Calculated properties

Formula  Symmetry  Functional  Tuned SR EXX fraction [%]  ⟨r²⟩ − ⟨r⟩² of the Wannier function used for tuning [Å²]
baddeleyite-type NbON  P21/c  an optimally tuned hybrid (PBE-based)  11.6  2.04
monoclinic CdMoO3(SeO3)  P21, no. 4  an optimally tuned hybrid (PBE-based)  21.0  1.13
tetragonal LuOBr  P4/nmm, no. 129  an optimally tuned hybrid (PBE-based)  43.0  1.77
tetragonal Tl2HgSnSe4  I-42m, no. 121  an optimally tuned hybrid (PBE-based)  24.7  3.12
aluminogermanate sodalite Na4Al3Ge3O12Br  -  an optimally tuned hybrid (PBE-based)  59.5  1.69
vacancy-ordered double perovskite Cs2PdBr6  Fm-3m  an optimally tuned hybrid (PBE-based)  36.1  3.37
orthorhombic BaHgSe2  Amm2, no. 38  an optimally tuned hybrid (PBE-based)  32.0  2.97
cubic Cs2NaScI6  Fm-3m, no. 225  an optimally tuned hybrid (PBE-based)  47.8  2.51